Calculated properties

| Crystal | Space group | Case | Theory | Remark | H2S dissociation barrier relative to the adsorbed molecule at the r2SCAN level [eV] | E_TS for H2S dissociation in r2SCAN [eV] | r2SCAN dissociative adsorption energy of H2S (adjacent fragments) [eV] |
|---|---|---|---|---|---|---|---|
| Mo7VPd4N6 | P-6m2 | (0001) surface | DFT-r2SCAN | on the first side of (0001), next to Pd | 0.25 | -0.3 | -1.14 |